First-principles data

amorphous Si3N4 with 4.3 NH2 and 4.3 NH per nm², band of the rock of CH3 bonded to N (mixed with the antisymmetric deformation of CH3 bonded to N; the highest in wavenumber of 4 such; 2 modes per cell) at the reacting site after the step N-H* + Hf(NMe2)4 → N-Hf(NMe2)3* + HNMe2, 1.2 nm² cell; r2SCAN+rVV10 (remark: not checked against measurements; one small patch, and a learned potential made the glass; the product may have lower forms); per-cell infrared absorption intensity for light polarized normal to the surface: 20 km/mol
α-cristobalite SiO2(101) with 4.9 single silanols per nm², band of the O-H stretch of weakly hydrogen-bonded OH bonded to Si (the higher in wavenumber of 2 such; 2 modes per cell) at the reacting site before the step O-SiMe3* + SiCl4 → O-SiCl3* + SiMe3Cl (earlier: SiMe3(NMe2) binds at O-H and loses NMe2 as HNMe2), 1.6 nm² cell; r2SCAN+rVV10 (remark: not checked against measurements); per-cell infrared absorption intensity for light polarized normal to the surface: 2.1 km/mol
amorphous InGaZnO4 with 6.9 OH per nm², band of the W-F stretch of F bonded to W (the higher in wavenumber of 2 such; one mode per cell) at the reacting site after the step O-H* + O-WF5* → (O)2WF4* + HF (earlier: WF6 binds at O-H and loses F as HF), 1.2 nm² cell; PBEsol (remark: not checked against measurements; one small patch, and a learned potential made the glass; the product may have lower forms; rough, from few k-points); total in-plane IR intensity per cell (both components added): 17 km/mol
uncovered (110) face of molybdenum, band of the symmetric Mo-N stretch of N bonded to C and three Mo (mixed with the motion of the slab's own bonds; one mode per cell) at the reacting site after the step NMe2* → NMe* + CH3* (earlier: NMe2 is adsorbed alone), 1.1 nm² surface cell; rev-vdW-DF2 (remark: not checked against measurements; the product may have lower forms); per-cell infrared absorption intensity for light polarized normal to the surface: 0.1 km/mol
Si(111) covered with hydrogen except at the reacting site, band of the Si-H stretch of SiH bonded to three Si (2 modes per cell) beside the reacting site before the step B2H6(g) → BH3* + BH3(g) (at two neighbouring top atoms (bare Si and bare Si)), 1.2 nm² surface cell; PBEsol (remark: not checked against measurements); per-cell infrared absorption intensity for light polarized normal to the surface: 20 km/mol
4H-SiC(0001), with one OH on each top Si atom, band of the Si-O stretch of OH bonded to Si (the lower in wavenumber of 2 such; 11 modes per cell), 1.0 nm² cell; PBEsol (remark: not checked against measurements; an idealized termination); per-cell infrared absorption intensity for light polarized normal to the surface: 0.0 km/mol
AlN(10-10) passivated with one NH2 group on every outermost Al and one H atom on every outermost N, band of the bend of NH bonded to three Al (the highest in wavenumber of 3 such; one mode per cell) at the reacting site after the step N-H* + N-Hf(NH2)3* → (N)2Hf(NH2)2* + NH3 (earlier: HfCl4 binds at N-H and loses Cl as HCl, then NH3 replaces the grafted group's Cl with NH2, releasing HCl (three times)), 0.9 nm² surface cell; r2SCAN+rVV10 (remark: not checked against measurements; the product may have lower forms); per-cell infrared absorption intensity for light polarized normal to the surface: 0.0 km/mol
bare monoclinic WO3(001), band of the symmetric Hf-Cl stretch of Cl bonded to Hf (one mode per cell) at the reacting site after the step HfCl4 → HfCl3* + Cl*, 1.1 nm² cell; PBEsol (remark: not checked against measurements; the product may have lower forms; less sure, as it couples to atoms that were held); per-cell infrared absorption intensity for light polarized normal to the surface: 36 km/mol
hydroxylated m-HfO2(-111) with 2.3 terminal and 2.3 bridging OH groups per nm², band of the bend of OH bonded to two Hf (the lower in wavenumber of 2 such; one mode per cell) at the reacting site after the step O-H* + ZrCl4 → O-ZrCl3* + HCl, 1.3 nm² surface cell; r2SCAN+rVV10 (remark: not checked against measurements; the product may have lower forms); per-cell infrared absorption intensity for light polarized normal to the surface: 17 km/mol
bare Ir(111), band of the rock of CH2 bonded to C and Zn (mixed with the rock of CH3 bonded to C; one mode per cell) at the reacting site before the step ZnEt* → Zn* + Et* (earlier: ZnEt2 dissociates at its bond to Et), 1.0 nm² cell; r2SCAN+rVV10 (remark: not checked against measurements; noisy force constants); per-cell infrared absorption intensity for light polarized normal to the surface: 0.3 km/mol
Ge(100)-(2×1) with the dangling bond of each dimer atom saturated by H, band of the rock of CH3 bonded to C (mixed with the rock of CH2 bonded to C and N; the 2nd highest in wavenumber of 3 such; one mode per cell) at the reacting site after the step Ge-H* + Hf(NEtMe)4 → Ge-Hf(NEtMe)3* + HNEtMe, 1.3 nm² surface cell; PBEsol (remark: not checked against measurements; the product may have lower forms; rough, from few k-points); total in-plane IR intensity per cell (both components added): 3.4 km/mol
bare Ru(0001), band of the Si-C stretch of CH3 bonded to Si (one mode per cell) at the reacting site before the step Cl* + SiMe3* → SiMe3Cl (earlier: SiMe3Cl dissociates at its bond to Cl), 1.0 nm² cell; rev-vdW-DF2 (remark: not checked against measurements); per-cell infrared absorption intensity for light polarized normal to the surface: 1.7 km/mol
surface-hydroxylated α-Al2O3(0001) with bridge-bonded OH at an areal density of 15.3 nm⁻², band of the antisymmetric C-H stretch of CH3 bonded to O (4 modes per cell) at the reacting site after the step O-H* + SiPh(OMe)3 → O-SiPh(OMe)2* + MeOH, 1.4 nm² surface cell; PBEsol (remark: not checked against measurements; the product may have lower forms); per-cell infrared absorption intensity for light polarized normal to the surface: 9.3 km/mol
bare Al(111), band of the symmetric N-C stretch of CH3 bonded to N (one mode per cell) at the reacting site before the step SiMe3* → SiMe2* + Me* (earlier: SiMe3(NMe2) dissociates at its bond to NMe2), 1.1 nm² cell; r2SCAN+rVV10 (remark: not checked against measurements); per-cell infrared absorption intensity for light polarized normal to the surface: 20 km/mol
mixed adlayer of H2S, SH and H on sphalerite-structure ZnS(110), formed by adsorbing one molecule per top-layer Zn and dissociating a third of the molecules, band of the Mo-O stretch of O bonded to Mo (the higher in wavenumber of 2 such; one mode per cell) at the reacting site after the step S-H* + MoO2Cl2 → S-MoO2Cl* + HCl, 1.2 nm² surface cell; r2SCAN+rVV10 (remark: not checked against measurements; the product may have lower forms); per-cell infrared absorption intensity for light polarized normal to the surface: 70 km/mol